an isolated system of one neutral carbon atom and one neutral lanthanum atom (lowest electronic state found, positive if the La end is positive) was studied in scalar-relativistic r2SCAN, where its μ at 0.15 Å separation equals 2.72 D, its μ at 0.2 Å separation equals 2.53 D, its μ at 0.25 Å separation equals 2.15 D, its μ at 0.3 Å separation equals 4.97 D, its μ at 0.35 Å separation equals 4.14 D and its μ at 0.4 Å separation equals 0.30 D.

The reaction MoCl5 → MoCl4* + Cl* at a full inhibitor layer of butylamine (bound by BuNH2 → C4H10N* + ½ H2; 6.1 per nm²) on clean W(110) (1.48 nm² cell, gas at 10 Pa) was studied in transition-state theory on optB88-vdW//r2SCAN+rVV10 (remark: not checked against measurements; each molecule is taken to wait as the bound ion; from a constrained structure, not a true saddle; the adsorbed precursor is ionized, so this holds only at about one per cell; the final products' energy is unknown; the top may be a constrained point on the way into the layer; with estimated vibrations), where its log10 of the site-normalised net rate (s⁻¹) at 250 °C, parallel reactions not considered equals -19.0, its log10 of the site-normalised net rate (s⁻¹) at 400 °C, parallel reactions not considered equals -14.3 and its log10 of the site-normalised net rate (s⁻¹) at 550 °C, parallel reactions not considered equals -11.9.

Interstitial H in α-quartz SiO2 (P3221) (charge +1) was studied in r2SCAN (remark: such values missed their lab check), where its initial-state O 1s ΔBE referenced to the defect-free host (1 atom, distance to defect center 3.2 Å, algebraic minimum over 2 nonequivalent sites at that distance) equals 1.21 eV, its initial-state chemical shift of the oxygen 1s binding energy, referenced to the perfect lattice, for the atom with the higher value of 2 distinct kinds lying 3.2 Å from the centre of the defect equals 1.27 eV, its defect-induced change in the 1s binding energy of one oxygen atom 3.4 Å from the center of the defect (initial-state model, relative to the perfect crystal) equals 0.79 eV and its O 1s ΔBE (initial state, defective minus perfect crystal, 2-atom average at 3.5 Å from the defect center) equals 1.31 eV.

the gas-phase reaction [Be(OH)2]2 → 2 Be(OH)2 was studied in ωB97M-V//PBE0-D3(BJ) in PySCF (remark: not checked against measurements), where its 298 K dissociation enthalpy equals 211.5 kJ/mol.

Ar migration by the interstitial mechanism in CuAl2 (I4/mcm) (in the slowest direction, within the (001) plane) was studied in r2SCAN+rVV10 + harmonic transition-state theory on rescaled r2SCAN geometries and vibrations (remark: not checked against measurements; the small cell strains the interstitial, raising its energy; the small cell strains the saddle, raising its energy; one saddle of the network is mostly a move of host atoms, with an assumed prefactor; most of the impurity would be trapped at vacancies, so a measured diffusivity would be lower), where its log10 diffusivity (m²/s, T = 100 °C) equals -32.9, its log10 diffusivity (m²/s, T = 400 °C) equals -21.2, its log10 diffusivity (m²/s, T = 800 °C) equals -15.8, its apparent activation energy of the diffusion coefficient at 400 °C equals 1.95 eV and its base-10 logarithm of the Arrhenius prefactor for diffusion in m²/s at 400 °C equals -6.6.

Within RPBE on rescaled r2SCAN geometries, an isolated [100] nanowire with a diameter of 0.43 nm, made of ruthenium silicide Ru2Si (Pnma) (6 atoms per repeat, as Ru4Si2) is found to have a highest atom-resolved magnetic moment of 1.06 μB, a minimum local magnetic moment (negative if antiparallel to the largest) of -0.02 μB and a net magnetic moment per 6-atom cell (sum of atomic moments) of 2.42 μB.

Within rev-vdW-DF2//r2SCAN+rVV10, the reaction Ru(tmm)(CO)3 → Ru(tmm)(CO)2* + CO* (Ru(tmm)(CO)3 = tricarbonyl(trimethylenemethane)ruthenium) at a full inhibitor layer of pyrrole (bound by pyrrole → C4H4N* + ½ H2; 3.9 per nm²) on bare TiN(100) slab (1.78 nm² cell) (remark: not checked against measurements; the inhibitors move aside, over an unknown barrier) is found to have an adsorbed-product state energy with respect to the isolated reactants of 0.79 eV.

Within rev-vdW-DF2, CHOH adsorbate on Ni-terminated δ-Ni2Si(100) (lattice axes b < a < c) (remark: this method missed its lab check) is found to have a formation energy relative to CH4(g), H2O(g) and H2(g) of 1.60 eV.

the gas-phase electron–MoF4 collision process yielding the MoF3⁺ fragment ion, a neutral F atom and 2 free electrons was studied in r2SCAN-D4//ωB97X-D3(BJ) (remark: not checked against measurements), where its 0 K thermochemical threshold energy equals 14.02 eV.

Within HSE06 on r2SCAN geometries, an In atom (bonded to 5 O; 1.98 Å from the defect) at an O vacancy (charge +2; the missing O was bonded to 1 In and 3 Zn; nearest metals Zn at 1.7 Å, In at 2.0 Å, Zn at 2.6 Å, Zn at 3.1 Å and Zn at 3.2 Å) in amorphous InZnO_x (In/Zn = 1/3) (remark: such values missed their lab check, which had only other elements; a learned potential made the glass; the sign means little, as η is near 1) is found to have a C_Q(¹¹⁵In) of 65 MHz.

oxygen vacancy in amorphous indium–gallium–zinc oxide (In:Ga:Zn atomic ratio 2:1:1) (Fermi level at the conduction band minimum, against ½O2) was studied in HISS (remark: a learned potential made the glass; not checked against measurements), where its standard deviation across samples of the minimum formation energy plus long-range diffusion barrier, charge +2 equals 0.30 eV.

A vacancy of O next to a vacancy of O in β-Ga2O3 (C2/m) (in its lowest form at each charge) was studied in DD-r2SCAN (remark: not checked against measurements), where its relaxation volume of the defect with charge 0 equals -5.2 Å3, its rate of change of formation energy with (001) in-plane biaxial tensile strain at charge 0 equals 186 meV/% and its strain coefficient of the formation energy for uniaxial stress along [100], tension positive, charge state q = 0 equals -82 meV/%.

A Ga atom (with a share of the trapped electrons; neighbours O at 1.84, 1.85, 1.86 and 1.89 Å; nearest metal Ga at 2.96 Å; 2.4 Å from the defect) at an O vacancy (charge 0; the missing O was bonded to 1 In, 1 Ga and 1 Zn; nearest metals Zn at 1.7 Å, In at 1.8 Å, Ga at 2.4 Å, Zn at 2.9 Å and In at 3.2 Å) in amorphous In-Ga-Zn-O (In:Ga:Zn = 2:1:2) was studied in LAK ΔSCF on r2SCAN geometries (remark: not checked against measurements; a learned potential made the glass), where its Ga 2p core-level shift (CLS) from the mean Ga binding energy in the pristine film equals 0.13 eV.

the gas-phase reaction AlMe2(NH2) → AlMe(NH2) + Me was studied in ωB97M(2)//PBE0-D3(BJ) (remark: not checked against measurements), where its bond dissociation enthalpy, ΔH_298 equals 355.4 kJ/mol.

the removal of one oxygen atom from an isolated TeO2Br molecule to leave TeOBr was studied in PBE0-D3(BJ)//ωB97X-D3(BJ) (remark: not checked against measurements), where its D_0 equals 2.37 eV.

Randomly distributed substitutional C on Si sites in cobalt silicide CoSi2 (Fm-3m) (12.1 per 100 lattice sites, or 18% of the Si sites) was studied in PBEsol (remark: the lattice partly rebuilt itself on relaxing; not fully relaxed), where its N(E_F) equals 0.30 states/(eV atom).